Simulation summary

When the reaction CO2* → CO* + O* on Rh(211) precovered with 7.5 O per nm² (1.07 nm² cell) is calculated with rev-vdW-DF2 (remark: not checked against measurements), the ΔrE for separately adsorbed species is 0.50 eV.